Simulation summary

NbMo (Cmmm)
functional: PET-MAD-S 1.6 (machine-learned potential)
bulk modulus: 145 GPa

willemite-II silicon nitride
functional: CHGNet 0.3.0 (machine-learned potential)
bulk modulus: 223 GPa
experiment: Si3N4 (β, P63/m): bulk modulus = 234 GPa (ceramic, hot-pressed, textured)

ordered CaZr0.5Ti0.5O3 (P4/mmm)
functional: MACE-MPA-0 (machine-learned potential)
bulk modulus: 169 GPa

ordered Ge0.875Sn0.125 (Cm)
functional: GFN1-xTB (tight binding)
bulk modulus: 68 GPa

MnFePd3Ni3 (Amm2)
functional: MACE-MPA-0 (machine-learned potential)
bulk modulus: 166 GPa

Ag4AuNiSn2 (P-4m2)
functional: PET-OMat-S (machine-learned potential)
bulk modulus: 83 GPa

PtNi4Cu5 (P4/mmm)
functional: MACE-MPA-0 (machine-learned potential)
bulk modulus: 163 GPa

MnFeCo2Ni4 (Pmm2)
functional: PET-OMat-S (machine-learned potential)
bulk modulus: 158 GPa

RuNi2Si6 (P-3m1)
functional: PET-OMat-S (machine-learned potential)
bulk modulus: 152 GPa

FeCoB2 (P21/m)
functional: SevenNet-l3i5 (machine-learned potential)
bulk modulus: 259 GPa

TaTiC2 (P4/mmm)
functional: r2SCAN
bulk modulus: 305 GPa

ordered Ge0.125Si0.875 (I-42m)
functional: r2SCAN
bulk modulus: 95 GPa

Be2PI (P3m1)
functional: PBE+D3(BJ)
bulk modulus: 41 GPa

CoPtAl (F-43m)
functional: EAM (force field)
bulk modulus: 167 GPa

RbCdScN2 (P-4m2)
functional: PBE
bulk modulus: 45 GPa

Be (beryllium) (P63/mmc)
functional: PET-OMat-S (machine-learned potential)
bulk modulus: 120 GPa
experiment: bulk modulus = 112 GPa (polycrystal, 298 K)

La2NiAlO6 (C2/m)
functional: MACE-MPA-0 (machine-learned potential)
bulk modulus: 147 GPa

WC (tungsten carbide) (P63mc), at the lattice parameters of WN
functional: PET-MAD-S 1.6 (machine-learned potential)
bulk modulus: 329 GPa
experiment: unstrained WC (WC type, P-6m2): bulk modulus = 384 GPa

Sc3Si2Cl (P-3m1)
functional: PET-OMAD-S (machine-learned potential)
bulk modulus: 61 GPa

Au5Hg (P3m1)
functional: PET-OMAD-S (machine-learned potential)
bulk modulus: 141 GPa

HfZrN2 (P-3m1)
functional: MACE-MPA-0 (machine-learned potential)
bulk modulus: 243 GPa

τ-AlMn (P4/mmm)
functional: PBE
bulk modulus: 131 GPa

Nb3Mo2CN4 (Amm2)
functional: SevenNet-0 (machine-learned potential)
bulk modulus: 296 GPa

CoCu2Pd3In6 (P2/m)
functional: PET-OMat-S (machine-learned potential)
bulk modulus: 89 GPa

Ge5Sn7 (P3m1)
functional: MACE-MPA-0 (machine-learned potential)
bulk modulus: 44 GPa

InGa2AlS6 (R3)
functional: MACE-MPA-0 (machine-learned potential)
bulk modulus: 79 GPa

W (Im-3m)
functional: PBEsol
bulk modulus: 335 GPa
experiment: bulk modulus = 310.6 GPa (bcc, 298 K)

zincblende aluminum arsenide
functional: PBE+D3(BJ)
bulk modulus: 72 GPa
experiment: bulk modulus = 77 GPa (zincblende)

InGaAl4N6 (Cm)
functional: PET-MAD-S 1.6 (machine-learned potential)
bulk modulus: 189 GPa

TiPtSi2 (Pmn21)
functional: MACE-MPA-0 (machine-learned potential)
bulk modulus: 147 GPa

ordered ZnSe0.5Te0.5 (P3m1)
functional: PBEsol+U
bulk modulus: 55 GPa

face-centered cubic palladium
functional: PBEsol
bulk modulus: 204 GPa
experiment: bulk modulus = 181 GPa (fcc, 298 K)